[DFT (r2SCAN)] rock-salt ScSb (space group Fm-3m), biaxially strained by +1% in the (110) plane: bulk resistivity at room temperature = 18 μΩ-cm
[DFT (r2SCAN)] hexagonal La2O2S (space group P-3m1): electron effective mass m* = 0.97 m₀